First-principles data

With scalar-relativistic r2SCAN, we obtain for an isolated pair of neutral Sr and Y atoms (lowest electronic state found, relative to the separate atoms) (remark: not checked against measurements) an E_int at R = 1.3 Å of 65.47 eV, an E_int at R = 1.4 Å of 45.35 eV, an E_int at R = 1.5 Å of 31.41 eV, an E_int at R = 1.6 Å of 21.76 eV, an E_int at R = 1.8 Å of 10.42 eV and an E_int at R = 2 Å of 5.018 eV.

With DD-RSH-CAM, we obtain for interstitial Na in wurtzite CdSe (space group P63mc) (remark: a lower state may be missing; this method missed its lab check) a max. stable charge state q of 1 e and a lowest thermodynamically stable charge state of 0.00 e.

With transition-state theory on rev-vdW-DF2//r2SCAN+rVV10, we obtain for the etch step (*Si)2(*SiF)SiF + HF(g) → (*Si)2SiF2 + *SiHF (HF breaking the Si-Si dimer bond; biaxially strained by -2%) on Si(100)(2×1) with two F atoms per dimer (one on each Si) (1.14 nm² surface cell) (remark: r2SCAN+rVV10 missed its lab check on barriers) a log10 of the forward rate per vacant site (s⁻¹) from the gas at a reactant partial pressure of 1 Torr and 25 °C of -15.5, a log10 of the forward rate per vacant site (s⁻¹) from the gas at a reactant partial pressure of 1 Torr and 250 °C of -7.6, a log10 of the forward rate per vacant site (s⁻¹) from the gas at a reactant partial pressure of 1 Torr and 600 °C of -3.3, a log10(k/s⁻¹) for barrier crossing from the adsorbed state at 25 °C of -11.0, a log10(k/s⁻¹) for barrier crossing from the adsorbed state at 250 °C of -1.0 and a log10(k/s⁻¹) for barrier crossing from the adsorbed state at 600 °C of 4.3.

With scalar-relativistic ωB97M-V, we obtain for an isolated pair of neutral N and Ru atoms (lowest electronic state found, spin-unrestricted) (remark: unlike r2SCAN's) a 2M_S at R = 0.15 Å of 1.

With PBEsol ΔSCF on r2SCAN geometries, we obtain for N on O's site next to S on O's site in monoclinic HfO2 (space group P21/c) (charge +1, on the O site with 3 Hf at 2.04 to 2.14 Å, atom: N with 1 S at 1.72 Å and 3 Hf at 2.11 to 2.22 Å, part of the defect) (remark: such values missed their lab check) a N 1s core-level shift with respect to N_O in the -1 charge state of 1.81 eV.

Calculations on Mo(cyclo[C(CHCH₃)CHCHCHCHCH]) adsorbed on Mo(111) with rev-vdW-DF2 yield an adsorbate net charge from Bader charge analysis of -0.38 e, a change in work function due to adsorption of one adsorbate per 1.2 nm² of -0.44 eV and a highest harmonic wavenumber of the adsorbate of 3115 cm^-1.

Calculations on Al(acac)Cl2 adsorbed on Al/Ir-terminated IrAl(110) (acac: acetylacetonate) with optB88-vdW//rev-vdW-DF2 (remark: the same calculation in rev-vdW-DF2 missed its lab check; some starts fell apart, so it may be short-lived) yield an Ead (negative = bound) of -1.79 eV and a reaction energy of formation from solid aluminum and the gases CH₄, H₂O, HCl and H₂ of -1.11 eV.

With RPBE//PBE0-D3(BJ), we obtain for the gas-phase reaction IrO3 → IrO2 + O (remark: not checked against measurements) a ΔrH(298 K) of 463.6 kJ mol⁻¹.